First-principles data

[PBEsol] InGaTe2 (I4/mcm), +2.4% biaxial strain in the (001) plane: atomic volume = 29.5 Å^3/atom